Computed values

We ran HSE06 on a (100) film of Ti₂WHfO₈ (about 10 Å thick ({100} on the underlying tetragonal axes), with Se for the outermost O) and found that its computed bandgap is 0.00 eV.
We ran r2SCAN on the (001) facet of monoclinic MnSe₂O₅ (C2/c) (5.1 Å film) and found that its largest on-site spin moment is 4.331 μB.
When a neutral Ca vacancy in hexagonal Zr₃CaN₄ (P6₃/mmc) (48-atom cell) is calculated with HSE06, the density of states within about 0.4 eV of the Fermi energy is 0.173 states/eV per atom.
We ran r2SCAN+SOC on the (110) facet of tetragonal ordered Hf₀.₆Zr₀.₄C (I4/mmm) (4.6 Å film) and found that its density of states within about 0.2 eV of the Fermi energy is 0.090 states/eV per atom.
We ran r2SCAN+rVV10 on WMo3S4Se4 (Imm2) and found that its computed max. energy gap near EF is 1.036 eV and its computed gap between the highest occupied and lowest unoccupied levels is 1.036 eV.
We ran MACE-MPA-0 (machine-learned potential) on Zn substituting for Ag in monoclinic Ag₂GeSTe₂ (Cm) (1 in 12) and found that its substitutional energy is -0.73 eV.
When β-magnesium molybdate (C2/m) is calculated with LDA (remark: doubtful: it includes the strain energy of another functional's geometry), the heat of formation is -2.59 eV per atom. Experiment gives MgMoO4 (C2/m) a formation enthalpy of -2.4197 eV/atom (298 K).
We ran r2SCAN on neutral Mg on the Zr site in cubic Zr₃MgN (Pm3̄m) (35-atom cell) and found that its density of states within about 0.4 eV of the Fermi energy is 0.517 states/eV per atom.
We ran WC on Cs3PSe2S (Cm) (remark: doubtful: it includes the strain energy of another functional's geometry) and found that its formation energy referenced to the R3m phases of Cs₃PS₃ and Cs₃PSe₃ is 1.986 meV atom⁻¹.
When rhombohedral BiCa₂Sb (R3m) is calculated with PET-OMat-S (machine-learned potential), the C44 is 17.11 GPa, the Poisson's ratio νH in the Hill approximation is 0.293, the longitudinal acoustic velocity (polycrystalline average) is 3.276 km/s, the polycrystalline transverse sound velocity is 1.771 km/s and the Debye temperature derived from elastic moduli is 180.7 K.
We ran r2SCAN+rVV10 on the (11-20) surface of NaFeO6I (P312) (7.5 Å film) and found that its largest on-site spin moment is 4.017 μB.
We ran PBEsol on a (110) film of Pd8Te (about 12 Å thick, with Cu for the outermost Pd) and found that its WF is 4.48 eV.
When Cu substituting for Zr in scheelite-type zirconium silicate (1 in 8) is calculated with TM, the net spin magnetisation per cell is 2.999 μB and the largest on-site spin moment is 0.914 μB.
When HfTi5Ga6 (Immm) is calculated with r2SCAN, the a-axis length is 3.994 Å, the lattice parameter b is 7.952 Å and the length of lattice vector c is 12.01 Å.
When neutral Se on the S site (site 1 of 7) in trigonal ordered CdS₀.₈₇₅Se₀.₁₂₅ (P3m1) (48-atom cell, from the pure elements) is calculated with PBEsol, the ΔEf is 0.16 eV.
When orthorhombic AuPdRhZr (Pmmm) is calculated with HSE06, the density of states within about 0.4 eV of the Fermi energy is 0.222 states/eV per atom.
We ran r2SCAN+D3(BJ)-ATM on the (010) facet of orthorhombic CdPdCa (Pnma) (8.6 Å film) and found that its surface energy is 1.08 J/m^2.
We ran MACE-MPA-0 (machine-learned potential) on neutral In on the Sc site (next to 8 Au, 3 In and 3 Sc) in trigonal InAu₃Sc₂ (P3̄m1) (36-atom cell, from the pure elements) and found that its ΔEf is 1.57 eV.
When the neutral Sc self-interstitial in tetragonal Pd₅ScS (P4/mmm) (28-atom cell) is calculated with r2SCAN, the largest displacement magnitude among host-lattice atoms is 0.114 Å.
When monoclinic InRh₄Ti₂Hf (C2/m) is calculated with PBEsol (remark: doubtful: the cell and its end members may not have kept one structure), the formation energy referenced to the R3̄m phases of Hf₃Rh₄In and Ti₃Rh₄In is 15.3 meV atom⁻¹.
When vanadium substituting for Ti in hexagonal NiTiSc (P6̄2m) (1 in 9) is calculated with BEEF-vdW, the density of states within about 0.4 eV of the Fermi energy is 0.998 states/eV per atom, the spin polarization around the Fermi energy is 0.70 %, the net spin magnetisation per cell is 0.861 μB and the largest on-site spin moment is 0.809 μB.
When neutral vanadium on the Al site in rhombohedral Al₃VZr₂ (R3̄m) (24-atom cell, from the pure elements) is calculated with HSE06 (remark: doubtful: it includes the strain energy of another functional's geometry), the ΔEf is 0.91 eV.
We ran HSE06 on the (010) facet of triclinic Ta₂Mg₂O₇ (P1̄) (5.1 Å film) and found that its computed Eg^dir is 5.693 eV.
When the (110) facet of tetragonal GaInYLa (P4mm) (5.2 Å film) is calculated with HSE06, the WF is 3.07 eV.